Crystal, Space group, Theory, Remark, Energy of mixing from LaZn5 and LaPt5 in the P6/mmm structure [meV/atom]
LaZn3Pt2, P6/mmm, PBE, doubtful: it includes the strain energy of another functional's geometry, -238.8
LaZnPt4, Cmmm, SevenNet-l3i5 (machine-learned potential), doubtful: the cell and its end members may not have kept one structure, -130.9